- La2In3Sn3 [#47]: DFT-r2SCAN (remark: metallic, and in good metals electrons carry most of the heat) K/G 2.13, longitudinal sound velocity vL 3.54 km/s, vt 1.90 km/s, average elastic wave velocity vm 2.13 km/s, T_Debye 210 K, theoretical minimum κL 0.45 W/m-K
- Hf6VIr5 [#65]: DFT-r2SCAN heat of formation -0.85 eV/atom
- Li4PtGaO6 [#5]: DFT-HSE06 theoretical band gap 0.33 eV
- Na2FeTcF8 [#65]: DFT-HSE06 largest magnitude of the magnetisation integrated over one Fe-centred atomic sphere 3.34 μB, largest magnitude of the magnetisation integrated over one Tc-centred atomic sphere 1.76 μB
- Cs2InBi2 [#12]: r²SCAN+rVV10 bare conduction-electron plasma energy Ep 0.93 eV, lowest principal unscreened plasma frequency 0.60 eV, lowest volume plasmon energy Ep 8.85 eV, total solar absorptance of an opaque surface 65 %, visible light transmission (VLT) through a 10 nm film 41 %, spectral extent of optical hyperbolicity 0.00 eV
- Li4Cr3VO8 [#10]: r²SCAN+U heat of formation -2.42 eV/atom
- RhSbF6 [#225]: DFT-HSE06 theoretical band gap 2.97 eV
- SrMg16Al12 [#160]: DFT-r2SCAN bare plasma frequency ωpl 3.83 eV, root mean square (RMS) electron velocity on the Fermi surface 6.21 ×10⁵ m/s, λ × ρ0 22.9 ×10⁻¹⁶ Ω m², smallest principal plasma frequency 3.76 eV, maximum plasma frequency 3.96 eV, ρλ along the most favorable axis 22.1 ×10⁻¹⁶ Ω m²